First-principles data

Within rVV10, O8PtSSe (Cm, no. 8) (biaxial ε_∥ = +0.8%, (010) plane) is found to have a V/N of 13.9 Å³ per atom.
Within DFT-PBEsol, Ag2LaPtGa (I4mm) is found to have a V/N of 20.1 Å³ per atom.
Within optB88-vdW, AlGa5In2P8 (P3m1, no. 156) is found to have a calculated bandgap energy of 0.71 eV.
BeS2Zn (Pmc2_1, no. 26) was studied in DFT-HSE06, where its electron effective mass m* equals 0.38 m0.